Calculations on the band of the O-H stretch of weakly hydrogen-bonded OH bonded to Si (the lower in wavenumber of 2 such; one mode per cell) at the reacting site before the step Hf-O-H* + ZrCl4 → Hf-O-ZrCl3* + HCl (earlier: HfCl4 binds at O-H and loses Cl as HCl, then H2O replaces the grafted group's Cl with OH, releasing HCl (three times)) on α-cristobalite SiO₂(101) surface with 4.9 single silanol groups per nm² (cell area 1.6 nm²) with DFT-PBEsol yield a d_avg of the bonds involved in the stretching mode of 0.985 Å. Calculations on the band of the symmetric Ge-H stretch of GeH3 bonded to Ge (2 modes per cell) at the reacting site after the step Ge2H6(g) → GeH3* + GeH3* (at the two atoms of one dimer (bare Ge and bare Ge)) on H/Si(001)-(2×1) (fully covered apart from the reacting sites) (cell area 2.4 nm²) with rev-vdW-DF2 (remark: the product may have lower forms) yield a d_avg of the bonds involved in the stretching mode of 1.542 Å. Calculations on the band of the antisymmetric Mo-Cl stretch of Cl bonded to Mo (mixed with the skeletal bend at Mo bonded to four Cl and N; one mode per cell) at the reacting site before the step N-MoCl4* + NH3 → N-MoCl3(NH2)* + HCl (earlier: MoCl5 binds at N-H and loses Cl as HCl; one surface proton had also moved) on β-Si3N4(0001) with 6.0 NH2 and 6.0 NH per nm² (1.5 nm² cell) with rev-vdW-DF2 yield a d_avg of the bonds involved in the stretching mode of 2.346 Å.